Calculated properties

With HSE12, we obtain for BFN in P4/mmm (remark: not the ground state) a largest single-site spin moment (m_max) of 4.217 μ_B.